rev-vdW-DF2 gives TiZr₂S₃Se₃ (space group R3) a V/N of 22.7 Å^3/atom.